Calculated properties

When the reaction [C4H6O2]H* + RuO4 → [C4H6O2]ORuO2(OH)* at a full inhibitor layer of butanoic acid (bound by nPrCOOH + OH* → C4H7O2* + H2O; 0.7 per nm²) on methyl-terminated amorphous SiO₂ with residual OH (2.8 Si-CH₃ and 1.4 OH per nm²), a model of SiOCH (surface cell area 1.45 nm²) is calculated with HSE06-D3(BJ)//r²SCAN+rVV10 (remark: not checked against measurements; its electronic state is in doubt; one patch of a glass that a learned potential made; the slab may have a lower form), the TS energy relative to separated reactants is 0.55 eV and the barrier height measured from the adsorbed state is 1.02 eV.
We ran rev-vdW-DF2//r²SCAN+rVV10 on the reaction HfI4 → HfI4* (between the inhibitors) at a full inhibitor layer of 3-hexyne (bound by hexyne → C6H9* + ½ H2; 3.2 per nm²), less one molecule per cell, on bare Ru(0001) (1.57 nm² cell) (remark: not checked against measurements; the inhibitors move aside, over an unknown barrier; the top may be a constrained point on the way into the layer) and found that its TS energy relative to separated reactants is 0.00 eV and its barrier height measured from the adsorbed state is 0.46 eV.
We ran rev-vdW-DF2//r²SCAN+rVV10 on the reaction N-H* + Hf(MeCp)2Me(OMe) → N-Hf(MeCp)2(OMe)* + CH4 (Hf(MeCp)2Me(OMe) = methoxo(methyl)bis(methylcyclopentadienyl)hafnium) at a full inhibitor layer of acetylacetone (enol) (bound by Hacac + NH2* → C5H7O2* + NH3; 3.4 per nm²) on amorphous Si3N4 with 4.3 NH2 and 4.3 NH per nm² (1.16 nm² cell) (remark: not checked against measurements; from a constrained structure, not a true saddle; its edge-sharing tetrahedra may be unusually reactive; one patch of a glass that a learned potential made; the slab has a lower form) and found that its TS energy relative to separated reactants is 7.18 eV, its barrier height measured from the adsorbed state is 7.90 eV and its ΔETS, inhibited minus uninhibited surface, each at its best site is 7.00 eV.
We ran optB88-vdW//r²SCAN+rVV10 on the reaction Mo(NMe2)4 → C8H23MoN4* + H* (by C-H scission; Mo(NMe2)4 = tetrakis(dimethylamido)molybdenum) at a full inhibitor layer of butanethiol (bound by BuSH → C4H9S* + ½ H2; 5.9 per nm²) on clean Mo(110) (surface cell area 1.54 nm²) (remark: not checked against measurements; a structure isn't fully relaxed; from a constrained structure, not a true saddle; its electronic state is in doubt; the inhibitors move aside, over an unknown barrier) and found that its TS energy relative to separated reactants is 6.53 eV, its barrier height measured from the adsorbed state is 7.18 eV and its ΔETS, inhibited minus uninhibited surface, each at its best site is 9.95 eV.
We ran r²SCAN+rVV10 on the reaction Hf(OtBu)4 → Hf(OtBu)3* + OtBu* (Hf(OtBu)4 = tetrakis(tert-butoxo)hafnium) at a full inhibitor layer of pyridine (bound by pyridine → C5H4N* + ½ H2; 4.7 per nm²), less one molecule per cell, on clean W(110) (surface cell area 1.48 nm²) (remark: not checked against measurements; from a constrained structure, not a true saddle; the inhibitors move aside, over an unknown barrier) and found that its TS energy relative to separated reactants is 2.01 eV, its barrier height measured from the adsorbed state is 3.40 eV and its ΔETS, inhibited minus uninhibited surface, each at its best site is 4.91 eV.
We ran ωB97M-V//r²SCAN+rVV10 on the reaction WF6 → WF5* + F* at a full inhibitor layer of acetic acid (bound by AcOH + OH* → C2H3O2* + H2O; 5.4 per nm²) on a-Al₂O₃ (7.2 OH/nm²) (surface cell area 1.11 nm²) (remark: not checked against measurements; from a constrained structure, not a true saddle; one patch of a glass that a learned potential made; the reference layer relaxed to a lower form; the slab has a lower form) and found that its TS energy relative to separated reactants is 1.43 eV, its barrier height measured from the adsorbed state is 1.93 eV and its ΔETS, inhibited minus uninhibited surface, each at its best site is 2.98 eV.
We ran rev-vdW-DF2//r²SCAN+rVV10 on the reaction Mo(PhEt)2 → C16H19Mo* + H* (by C-H scission, on the surface's metal atoms; Mo(PhEt)2 = bis(ethylbenzene)molybdenum) at a full inhibitor layer of pyridine (bound by pyridine → C5H4N* + ½ H2; 4.5 per nm²) on clean (100) surface of TiN (surface cell area 1.78 nm²) (remark: not checked against measurements; a structure isn't fully relaxed; its electronic state is in doubt; other bonds change too; the inhibitors move aside, over an unknown barrier) and found that its TS energy relative to separated reactants is 2.07 eV and its ΔETS, inhibited minus uninhibited surface, each at its best site is 1.89 eV.